Calculated properties

| Formula | Symmetry | Case | Method | Remark | Result |
|---|---|---|---|---|---|
| reaction Si(SiH$_{3}$)F$_{2}$-SiH$_{3}$ + H2O (Si-Si cleavage, aqueous, Si cluster model) | - | no further explicit solvent waters, etchant at 1 M, direct pathway, no adduct | ωB97M-V/SMD//B3LYP-D4 | this method missed its lab check; the change with temperature is unreliable | maximum Gibbs energy rise from the reactants or any minimum to a later transition state at 80 °C 142.9 kJ/mol; base-10 logarithm of the per-bond Eyring rate (s⁻¹) in neat water at 80 °C -8.3; maximum Gibbs energy rise from the reactants or any minimum to a later transition state at 160 °C 150.2 kJ/mol; base-10 logarithm of the per-bond Eyring rate (s⁻¹) in neat water at 160 °C -5.2 |
| bare GaN(10$\bar{1}$0) | - | band of the antisymmetric N-C stretch of CH3 bonded to N (mixed with the rock of CH3 bonded to N; the lower in wavenumber of 2 such; 3 modes per cell) at the reacting site after the step Hf(NMe2)4 → Hf(NMe2)3* + NMe2*, in-plane cell area of 1.0 nm² | r2SCAN+rVV10 | the product may have lower forms | ν̃_harm of the band's lowest-wavenumber component 1048 cm-1; upper end of the band's harmonic frequency range 1060 cm-1 |
| the product complex of the gas-phase ligand exchange Mo(N(CH3)2)4 + AlH3 → MoH(N(CH3)2)3 + AlH2(N(CH3)2) | - | singlet | PBE0-D3(BJ)//ωB97X-D3(BJ) | not checked against measurements | enthalpy at 298 K with respect to the infinitely separated reactants -136.0 kJ/mol |
| ZB GaAs | - | point defect Ta$_{i}$, net magnetization 3 μB (q = +2), 2 μB (q = +1) | r2SCAN + one-dimensional multiphonon theory with HSE06 coupling | from an extrapolated curve; other routes probably dominate; such values missed their lab check badly, and real capture can be far faster | direct nonradiative multiphonon electron capture cross section at T = 300 K, initial charge state +2 3.5e-15 cm² |
| originally unterminated anatase TiO$_{2}$(001) in which 5.5 oxygen atoms per nm² have each been exchanged for 2 fluorine | - | reaction O(surface) + F2(g) → 2 F(surface) + 1/2 O2(g), surface area of 1.28 nm² per cell | HSE06//r2SCAN+rVV10 | not checked against measurements; the starting surface has a lower form | average reaction energy from zero to this coverage -5.05 eV |
| rutile SnO$_{2}$ | - | Ga$_{Sn}$-In$_{Sn}$ complex, minimum-energy configuration at every charge state | HSE06 | not checked against measurements | relaxation volume in charge state -1 with the Fermi level at the valence band maximum 1.3 Å³; Ω$_{rel}$ for q = -1 with E$_{F}$ at the conduction-band minimum -7.5 Å³ |
| Al$_{0.75}$Sc$_{0.25}$N in the layered hexagonal phase constrained to stay flat, with As replacing 2.08% of the anions | - | cell and ions relaxed to zero stress, single Al$_{36}$Sc$_{12}$N$_{47}$As SQS cell | r2SCAN+rVV10 | - | ECN of As 5.0; mean interatomic distance from As to its bonded neighbors 2.309 Å |
| clean (110) surface of InP | - | reaction Sb(CH3)3(g) → Sb(CH3)2* + CH3* (dissociative adsorption; Sb(CH3)2 goes to the P atom and CH3 to the In atom) at two bonded surface atoms (bare In and bare P), in-plane supercell area of 1.47 nm² | RPBE//r2SCAN+rVV10 | r2SCAN+rVV10 missed its lab check on barriers; a higher saddle may lie on the way | transition-state energy above the adsorbed reactants 1.84 eV; barrier height measured from the separated reactants 1.63 eV; barrier ΔE‡ to the back reaction 1.75 eV |
| Sn at the coincidence interface of Cu(111) with Mo(110) | - | one solute atom per 1.11 nm², matched at 10:8 surface cells, rotated by 5.3°, Mo strained by 0.3% and -1.7% | r2SCAN | this method missed its lab check; an idealized interface, with no sites tried inside the Mo; the conductor would break within itself first | Rice-Wang change in work of separation per solute atom, solute on the Cu fracture surface (negative if embrittling) -1.12 eV; segregation-induced change in ideal work of fracture per unit area, solute ending up on the Cu fracture surface -0.16 J/m2 |
| iodine transfer to the surface (TaI$_{5}$* → TaI$_{4}$* + I*) on Al-terminated Al$_{3}$Ta(110) with an initial Al adatom density of 17.2 nm⁻² | - | in-plane cell area 1.4 nm² | harmonic transition-state theory on RPBE//rev-vdW-DF2 | may be too fast, as any rise to the separated fragments isn't counted | reactive sticking coefficient at 300 °C (log10) -2.9 |
| bare cubic TaN(100), distorted | - | C atom (bonded to 3 H and C; one of 4 alike) of intact adsorbed SiH2(NEt2)2, coverage 0.65 per nm² | r2SCAN ΔSCF on r2SCAN+rVV10 geometries | not checked against measurements; the thin slab distorts; the surface is metastable, as it has a lower form; the slab is probably too thin, so it may be 0.4 eV off | initial-state part of the C 1s shift (relative to C bonded to 3 H and C in gaseous SiH2(NEt2)2, after adding the adsorbate-free surface's work function) 0.97 eV |
| H adsorbed on the Al/Ni-terminated NiAl(110) surface with 22.4 preadsorbed Ni atoms per nm² | - | in-plane cell area 0.94 nm² | optB88-vdW//rev-vdW-DF2 | the same calculation in rev-vdW-DF2 missed its lab check on clean surfaces | energy of formation from H$_{2}$(g) -0.54 eV; adsorption energy penalty vs. the clean surface (positive = weaker binding) -0.29 eV |
| a-InGaZnO (In:Ga:Zn = 5:1:3) | - | Zn atom (bonded to 5 O; 3.07 Å from the defect) at interstitial H (charge +1; as a hydroxyl; nearest metals Zn at 2.4 Å, Zn at 2.5 Å, Zn at 2.5 Å, In at 2.6 Å and In at 2.7 Å) | LAK on r2SCAN geometries | such values missed their lab check; a learned potential made the glass; the structure isn't a minimum in HSE06; includes a lasting rearrangement of the glass | C_Q (e²qQ/h) of ⁶⁷Zn 14.0 MHz |
| wurtzite AlN | P63mc | Ti on Al's site next to Zn on Al's site, charge -1, spin 1/2, about Cs symmetry, nucleus: Al with 4 N at 1.86 to 1.89 Å, 3.01 Å from the atom with the most spin, mean of 2 alike | DD-PBE0 on HSE06 geometries | the isotropic part lacks core polarization | ²⁷Al isotropic hyperfine coupling constant 14.0 MHz; axial part b of the aluminum-27 hyperfine interaction (A∥ = A$_{iso}$ + 2b) 0.75 MHz |
| reaction Al(CH$_{3}$CH(CH$_{2}$)CH$_{3}$)2(Cp)* → Al(CH$_{3}$CH(CH$_{2}$)CH$_{3}$)(Cp)* + CH$_{3}$CH(CH$_{2}$)CH$_{3}$* on Al-terminated Ni$_{2}$Al$_{3}$(10$\bar{1}$1) | - | - | r2SCAN+rVV10//rev-vdW-DF2 | the same calculation in rev-vdW-DF2 missed its lab check; an adsorbate's ring lies on the surface, and has nearly left its metal | energy barrier for the surface reaction from the adsorbed initial state 0.37 eV |
| bare W(110) surface | - | one impact of a neutral 5 eV Cl atom, incidence along the surface normal, lateral distance 0.87 Å to an W at the top and 0.84 Å to an W 2.1 Å below the top, slab temperature 0 K, at peak projectile force | r2SCAN molecular dynamics | the total energy wasn't well conserved; one trajectory, not a mean | kinetic energy carried by the projectile 2.09 eV |